PET-MAD-S 1.6 (machine-learned potential) gives barium [#225] an energy relative to the bcc structure of 26.05 meV/atom.

EAM (force field) gives sodium [#12] (remark: doubtful: it relaxed to a cell whose proportions differ from the given one's by over 8%) an energy relative to the bcc structure of -11.94 meV/atom.